formula  space group  system  method  remark  result
LaIr2  Fd-3m  r2SCAN structure  LAK + Boltzmann transport with a constant relaxation time  the same calculation in r2SCAN missed its lab check on Hall coefficients for a constant mean free path  ordinary weak-field Hall coefficient at 295 K (negative if electron-like) -11.3 ×10⁻¹⁰ m³/C
Ba2Cd3Bi4  Cmce  relaxed using the r2SCAN functional, a the shortest axis and b the longest  HSE06 + Boltzmann transport with a constant relaxation time  the same calculation in r2SCAN missed its lab check on Hall coefficients for a constant mean free path; without dispersion, so weakly bound layers or chains may lie too far apart; the mean Hall coefficient's sign depends on the scattering that is assumed; may not be converged; so anisotropic that a polycrystal's value can lie far from the mean  ordinary weak-field Hall coefficient at 295 K (negative if electron-like) (field along a) -26.5 ×10⁻¹⁰ m³/C; ordinary weak-field Hall coefficient at 295 K (negative if electron-like) (field along b) -2.13 ×10⁻¹⁰ m³/C; ordinary weak-field Hall coefficient at 295 K (negative if electron-like) (field along c) -9.12 ×10⁻¹⁰ m³/C; ordinary weak-field Hall coefficient at 295 K (negative if electron-like) (averaged over directions) -12.6 ×10⁻¹⁰ m³/C